Simulation summary

Q: What does DFT (r2SCAN) give for molybdenum aluminum boride (Mo₃AlB₄) (Pmmm)?
A: The E_form is -0.44 eV/atom.

Q: What does DFT (r2SCAN) give for calcium nickel phosphide (CaNi₂P₄) (Fddd)?
A: The E_form is -0.70 eV/atom.

Q: What does DFT (r2SCAN) give for zirconium copper germanide (ZrCuGe) (Pnma)?
A: The E_form is -0.64 eV/atom.

Task: estimate the DFT (r2SCAN) result for lithium copper oxide (Li₇Cu₆O₁₂) (P-1).
Answer: E_form -1.29 eV/atom

Q: What does DFT (r2SCAN) give for the Gd-Ru-Cu compound GdRuCu (Imma)?
A: The E_form is -0.24 eV/atom.

Task: estimate the r2SCAN+rVV10 result for indium gallium iodide (In₂GaI₃) (Immm).
Answer: E_form -0.39 eV/atom

Task: estimate the r2SCAN+rVV10 result for MnSnTe4 (P2/m).
Answer: E_form -0.25 eV/atom

Q: What does DFT (r2SCAN) give for AgLa₂SbS₅ (Cmc2₁)?
A: The E_form is -1.42 eV/atom.

Task: estimate the DFT (r2SCAN) result for the Y-Mg-Ag-Zn compound YMgAgZn (F-43m).
Answer: E_form -0.33 eV/atom

Q: What does DFT (r2SCAN) give for the La-Ag-In compound La₂AgIn (Fm-3m)?
A: The E_form is -0.45 eV/atom.

Task: estimate the DFT (r2SCAN) result for SnK₂Te₃O₁₂ (R-3m).
Answer: E_form -1.43 eV/atom

Task: estimate the r2SCAN+U result for LaCrF6 (Fm-3m).
Answer: E_form -3.70 eV/atom

Q: What does r2SCAN+U give for V4O3F9 (P1)?
A: The E_form is -2.94 eV/atom.

Q: What does DFT (r2SCAN) give for sodium yttrium rhenium nitride (Na₂YReN₄) (I2₁2₁2₁)?
A: The E_form is -0.78 eV/atom.

Q: What does DFT (r2SCAN) give for half-Heusler AlLiGe?
A: The E_form is -0.36 eV/atom.

Task: estimate the DFT (r2SCAN) result for potassium beryllium arsenide (K₂Be₅As₄) (Cmcm).
Answer: E_form -0.37 eV/atom

Q: What does r2SCAN+rVV10 give for In₂Ba₇SbN₂ (Cmmm)?
A: The E_form is -0.80 eV/atom.

Q: What does DFT (r2SCAN) give for ScTiNi14 (P4/mmm)?
A: The E_form is -0.16 eV/atom.

Q: What does r2SCAN+rVV10 give for titanium niobium sulfide (TiNbS₄) (P2/m)?
A: The E_form is -1.34 eV/atom.

Q: What does DFT (r2SCAN) give for Ti8ON3 (C2/m)?
A: The E_form is -1.57 eV/atom.

Q: What does r2SCAN+rVV10 give for Cd₂Ba₂As₂O (P6₃/mmc)?
A: The E_form is -1.39 eV/atom.

Task: estimate the DFT (r2SCAN) result for Mn2TaSi (Fm-3m).
Answer: E_form -0.27 eV/atom

Q: What does DFT (r2SCAN) give for gadolinium hafnium nitride (Gd₂HfN₃) (P-3m1)?
A: The E_form is -1.85 eV/atom.

Task: estimate the DFT (r2SCAN) result for the Ta-Zn compound TaZn₂ (Fd-3m).
Answer: E_form -0.16 eV/atom

Q: What does DFT (r2SCAN) give for skutterudite Rh₂Ge₃Se₃?
A: The E_form is -0.55 eV/atom.

Q: What does DFT (r2SCAN) give for the Fe-Ni compound Fe₂Ni₃ (C2/m)?
A: The E_form is -0.07 eV/atom.

Q: What does DFT (r2SCAN) give for RhEuTeO₆ (P-31c)?
A: The E_form is -1.73 eV/atom.

Q: What does DFT (r2SCAN) give for PbCH₅SBr₃ (Pm)?
A: The E_form is -0.46 eV/atom.

Task: estimate the DFT (r2SCAN) result for the La-Pd-Zn compound La₄PdZn (F-43m).
Answer: E_form -0.37 eV/atom

Q: What does DFT (r2SCAN) give for yttrium chromium cobalt carbide (Y₂Cr₄Co₃C₃) (C2/c)?
A: The E_form is -0.09 eV/atom.

Q: What does DFT (r2SCAN) give for calcium protactinium sulfide (Ca₂PaS₄) (Pbam)?
A: The E_form is -2.19 eV/atom.

Q: What does DFT (r2SCAN) give for TaNb6Ru5 (Cmmm)?
A: The E_form is -0.24 eV/atom.